## a-In–Ga–Zn–O with cation ratio In:Ga:Zn = 2:3:1, In atom (bonded to 6 O at 2.08 to 2.30 Å), defect-free, quenched sample 3
r2SCAN results
remark: such values missed their lab check, which had only other elements; a learned potential made the glass
quadrupole coupling constant C_Q of ¹¹⁵In: -162 MHz
electric field gradient asymmetry parameter: 0.52

## diamond cubic elemental silicon (#227), substitutional Te complexed with substitutional Au, charge 0, spin 1/2, about Cs symmetry, nucleus: Si with 4 Si at 2.34 to 2.36 Å, 5.77 Å from the atom with the most spin, mean of 2 alike
DD-PBE0 on HSE06 geometries results
integrated spin magnetization in the atom's Voronoi volume: 0.015 electrons

## O vacancy in the vicinity of the a-SiO2/a-La2O3 interface, 4.9 Å into the amorphous La2O3 from interface 1, at a site bonded to 4 La
HSE06 results
remark: one site in one model; the glass itself may hold the carrier; includes a wider rearrangement of the stack; the carrier is trapped on other atoms nearby; not converged with the cell's size; this method missed its lab check
0/-1 trap level above the valence band edge of amorphous La2O3: 4.29 eV
(0/-1) charge transition level below the CBM of amorphous La2O3: 0.43 eV
0/-1 trap level above the valence band edge of amorphous SiO2: 6.43 eV
(0/-1) charge transition level below the CBM of amorphous SiO2: 1.04 eV
-1/-2 trap level above the valence band edge of amorphous La2O3: 4.48 eV
(-1/-2) charge transition level below the CBM of amorphous La2O3: 0.25 eV

## bare α-Al2O3(0001), C atom (bonded to O and Co, and to O of the surface) of intact adsorbed dicobalt hexacarbonyl tert-butylacetylene, coverage 0.73 per nm²
PBEsol ΔSCF on r2SCAN+rVV10 geometries results
remark: its lab check passed, but had no case like this; a bond of the surface opens; less sure, as electrons probably drifted into a level that the hole pulls down
C 1s core ionization energy (relative to the vacuum level of the surface with no adsorbate, calibrated using one experimental peak): 293.23 eV

## H-covered Ge(001)-2×1, neutral Te atom on Ge's site, 1.28 nm² cell
rev-vdW-DF2//r2SCAN+rVV10 results
remark: r2SCAN+rVV10 missed its lab check; includes a rearrangement of the surface
segregation energy from layer 9 to layer 3 (beneath a dimer row), negative if favorable: -0.77 eV

## silyl-transfer reaction PtCl2(CO)2 + SiHCl3 → Pt(SiCl3)Cl(CO)2 + HCl in the gas phase
transition-state theory with Eckart tunneling on r2SCAN-D4//ωB97X-D3(BJ) results
remark: not checked against measurements; a lower saddle may exist
base-10 logarithm of the limiting high-pressure rate constant k∞ in cm³ molecule⁻¹ s⁻¹ at 100 °C: -32.0
base-10 logarithm of the limiting high-pressure rate constant k∞ in cm³ molecule⁻¹ s⁻¹ at 200 °C: -28.4
base-10 logarithm of the limiting high-pressure rate constant k∞ in cm³ molecule⁻¹ s⁻¹ at 300 °C: -26.1
base-10 logarithm of the limiting high-pressure rate constant k∞ in cm³ molecule⁻¹ s⁻¹ at 400 °C: -24.5

## Hf0.5Zr0.5O2/SiO2 on Si(001), O atom (bonded to 1 Si at 1.65 Å, 1 Hf at 2.14 Å and 1 Zr at 2.25 Å; 2.8 Å from the defect's centre; 0.8 Å into the amorphous SiO2 from the SiO2/Hf0.5Zr0.5O2 interface nearest the channel's lower face) at an O vacancy (charge 0; 0.1 Å into the amorphous SiO2 from the SiO2/Hf0.5Zr0.5O2 interface nearest the channel's lower face) in a stack
HSE06 results
remark: one small model of the interface
q_O (IAO, ground state): -0.85 e

## adsorbed CH3CH2CH2N(CH3)CH3 on Ni–Si-terminated NiSi(010) (lattice constants ordered b < a < c)
rev-vdW-DF2 results
remark: this method missed its lab check
E_ads (negative if bound): -1.28 eV
formation energy E_f with respect to gaseous CH4, NH3 and H2: 2.56 eV

## substitutional vanadium at the Sn site in free-standing monolayer 1T-SnS2
rev-vdW-DF2 results
remark: such values missed their lab check
E(0/−) - E_VBM: 1.13 eV
E_CBM - E(0/−): 0.35 eV
absolute (0/-1) transition level (vacuum level = 0): -5.81 eV
E(−/2−) - E_VBM: 2.25 eV
E_CBM - E(−/2−): -0.77 eV
absolute (-1/-2) transition level (vacuum level = 0): -4.69 eV

## reaction Ir(EtCp)(chd)* → Ir(cyclo[C(CHCH3)CHCHCHCH])(chd)* + H* on Ir(111) precovered with 3.7 NH per nm², 1.61 nm² cell, chd: 1,3-cyclohexadiene
rev-vdW-DF2 results
remark: this method missed its lab check on clean surfaces' barriers; the layer has a lower arrangement that the search missed; the search may have missed a lower arrangement of the layer; any barrier to entering the layer is left out
apparent activation energy relative to the gas-phase reactant: 0.24 eV

## TiSi2 (titanium disilicide) (#70), vanadium-on-Si substitution, rich limits set by the pure elements or spontaneous vacancies, ignoring other compounds
PBEsol on r2SCAN geometries results
remark: not checked against measurements
V impurity formation energy in the Ti-rich limit, referenced to bulk V: 0.49 eV
V impurity formation energy in the Si-rich limit, referenced to bulk V: 1.49 eV

## shorted parallel-plate capacitor made of (0001)-oriented WZ Al0.86B0.14N and (111)-oriented, vanadium-terminated VN electrodes, 8 cation planes thick, ordered alloy with zigzag chains of the rarer cation, rock-salt VN strained to fit the film, single domain
spin-polarized r2SCAN+rVV10 on geometries relaxed without spin results
remark: the same calculation in HSE06 missed its lab check; an interface reacted; sensitive to spin
EC − EF at the interface that the polarisation points away from: 2.18 eV
n-type SBH (polarization into the interface): 2.37 eV
hole Schottky barrier height with polarization pointing away from the interface: 2.93 eV
hole Schottky barrier height with polarization pointing toward the interface: 2.74 eV